| Compound | System | Method | Remark | Lowest unoccupied level of the slab (after the step, with any gaseous product gone, relative to vacuum) [eV] |
|---|---|---|---|---|
| (111) surface of germanium with every outermost atom terminated by a single hydrogen atom | etch step (*Ge)SiH2F + HCl(g) → *GeH + SiH2ClF(g) (HCl breaking the last Si-Ge back bond), 1.25 nm² cell | HSE06-D3(BJ)//r²SCAN+rVV10 | its k-points omit Γ, so the gap may be too wide | -3.06 |
| amorphous SiO2 with 4.1 F per nm² | etch step (*O)3SiF + HF(g) + HF(g) → (*O)2SiF2 + *OH + HF(g) (HF breaking the Si-O back bond, with a second HF as the proton's relay), at the Si that starts bonded to F at 1.56, O at 1.61, O at 1.62 and O at 1.64 Å, whose 1.64 Å bond breaks, 1.45 nm² cell | r²SCAN+rVV10 | one edge is a state of the slab's back; one patch of a glass that a learned potential made; one site of one small amorphous model; the surface is metastable, as it has a lower form | -2.40 |